At the HSE06 on r2SCAN geometries level, a Zn atom (bonded to 4 O at 1.88 to 2.00 Å) in InGaZnO4 (amorphous, low density, 5.24 g/cm³) (quenched sample no. 1, free of defects) (remark: such values missed their lab check; a learned potential made the glass) shows an electric quadrupole interaction constant C_Q(⁶⁷Zn) of -16.8 MHz.